Calculated properties

When SiHBr$_{2}$ on a tetragonal MoSi$_{2}$(110) surface terminated by both Mo and Si atoms is calculated with rev-vdW-DF2 (remark: some starts fell apart, so it may be short-lived), the smallest bond length between Br of the adsorbate and Mo of the surface is 2.76 Å, the smallest bond length between Si of the adsorbate and Mo of the surface is 2.48 Å, the shortest Si-Si bond length at the adsorbate/surface interface is 2.76 Å, the longest Br-Si bond length in the adsorbate is 2.56 Å and the d_Si–H of the adsorbed species is 1.51 Å.